Simulation summary

Q: What does harmonic transition-state theory on r²SCAN+rVV10//rev-vdW-DF2 give for the Ru(acac)2(CO)2* → Ru(CH3C(O)CHC(CH2)O)(acac)(CO)2* + H* step on ruthenium (10-15) bearing 10.6 adsorbed B atoms per nm² (1.69 nm² cell, acac: acetylacetonate) (remark: the same calculation in rev-vdW-DF2 missed its lab check on clean surfaces' barriers; the surface itself rearranges; the search may have missed a lower arrangement of the layer; may be too fast, as any rise to the separated fragments isn't counted)?
A: The log10 k_fwd (s⁻¹) at 200 °C is 9.6, the log10 k_fwd (s⁻¹) at 300 °C is 10.2 and the log10 k_fwd (s⁻¹) at 400 °C is 10.6.

Task: estimate the harmonic transition-state theory on r²SCAN+rVV10//rev-vdW-DF2 result for the elementary step *CH2CO → *CH2C + *O on the Ni/Si-terminated (010) facet of NiSi in the cell setting with b < a < c (remark: the same calculation in rev-vdW-DF2 missed its lab check on barriers).
Answer: log10 k_fwd (s⁻¹) at 200 °C -3.7, log10 k_fwd (s⁻¹) at 300 °C -0.7, log10 k_fwd (s⁻¹) at 400 °C 1.3, log10 of the reverse rate coefficient in s⁻¹ per surface site at 300 °C, for unit coverages of the reacting species -8.8 and log10 of the reactive sticking coefficient at 300 °C 0.0